First-principles data

| Compound | Space group | Case | Method | Density of states within about 0.2 eV of the Fermi energy [states/eV per atom] |
|---|---|---|---|---|
| Zr-Rh-Ga compound Zr₃Rh₂Ga₄ | P6̄, no. 174 | at 8 GPa | GGA-PBEsol | 0.320 |